Computed values

1. Sc2Ge5 (#59): r2SCAN elastic constant (C44) 59.1 GPa, elastic constant (C55) 64.5 GPa, elastic constant (C66) 83.6 GPa
2. Sr2PtZn3 (#69): r2SCAN elastic constant (C44) 16.7 GPa, elastic constant (C55) 18.8 GPa, elastic constant (C66) 17.1 GPa
3. Ho3NSe3 (C2/c): r2SCAN elastic constant (C46) -0.6 GPa
4. Ag2MgAlSe4 (#82): r²SCAN+rVV10 elastic constant (C11) 66.4 GPa, elastic constant (C12) 57.8 GPa, elastic constant (C13) 50.8 GPa, elastic constant (C33) 59.3 GPa, elastic constant (C44) 11.9 GPa, elastic constant (C66) 19.3 GPa